{"formula": "radium strontium antimonide RaSr2Sb2", "sg": "No. 164", "xc": "r²SCAN+rVV10", "m_e* [m_0]": 0.64}